{"compound": "AsP3", "space_group": "P-1", "method": "rVV10", "volume [Å³ per atom]": 21.6}
{"compound": "Ba3O6W", "space_group": "C2/m", "method": "DFT (PBEsol)", "volume [Å³ per atom]": 16.6}
{"compound": "BCa3Ir2", "space_group": "C2/c", "method": "r2SCAN meta-GGA", "volume [Å³ per atom]": 21.9}
{"compound": "Cd2S5TeZn4", "space_group": "P3", "method": "PET-OMat-S (machine-learned potential)", "volume [Å³ per atom]": 23.5}